Computed values

Q: What does r2SCAN with semicore states give for an In atom (bonded to 6 O at 2.09 to 2.59 Å) in amorphous InGaZnO4 (cooled at 270 K/ps) (defect-free, quenched sample 2) (remark: such values missed their lab check, which had only other elements; a learned potential made the glass; the sign means little, as η is near 1)?
A: The quadrupole coupling C_Q of ¹¹⁵In is -253 MHz.